MnTlAs (I4/mmm) was studied in r²SCAN, where its mean atomic volume equals 27.5 Å³/atom. Within r²SCAN, Ac3Ni3Bi4 (I-43d, No. 220) (remark: the magnetic order is undecided) is found to have a max. atomic moment of 0.11 μ_B, a magnetization of 0.02 T, a magnitude of the spin polarization at the Fermi level of 31 % and a lowest energy among non-FM spin configurations, referenced to FM of 1 meV per magnetic atom.